Simulation summary

According to PBEsol at r²SCAN's lattice, the Be<sub>Ga</sub>-Si<sub>In</sub> complex in CuAu-I ordered In<sub>0.5</sub>Ga<sub>0.5</sub>As (space group P-4m2) (ordered alloy with In and Ga on alternating (001) layers, whereas the actual alloy is largely random, charge 0, local symmetry C1) has a mean distance from Be to 3 As neighbours (for the defect's Be, 64-site cell, one k-point) of 2.312 Å and a mean distance from Si to 4 As neighbours (for the defect's Si, 64-site cell, one k-point) of 2.433 Å.